Calculated properties

| formula | symmetry | case | method | work function [eV] | experiment |
|---|---|---|---|---|---|
| (010)-oriented TiGeSi surface | #15 | 8.4 Å film | DFT-PBEsol | 4.52 | - |
| (010)-oriented TiSi surface | #65 | 6.3 Å film | AM05 | 3.28 | - |
| (010)-oriented Ta2ZrC3 surface | #59 | 9.1 Å film | rev-vdW-DF2 | 3.81 | - |
| (001)-oriented B1 HfN surface | - | 8.9 Å film | WC | 1.81 | HfN (Fm-3m): work function 3.7 eV |
| (100)-oriented NiAgBaP2 surface | #119 | 8.2 Å film | DFT (LDA) | 4.12 | - |
| (0001)-oriented hcp Cu surface | - | 8.3 Å film | DFT-PBEsol | 4.97 | Cu (fcc, Fm-3m): work function 4.4 eV (polycrystal) |
| CoNi2Si6 | P-3m1 | (10-10) surface, 6.6 Å film | DFT-r2SCAN | 4.90 | - |
| (010)-oriented Ga6WTi surface | #12 | 7.6 Å film | DFT-PBE | 4.34 | - |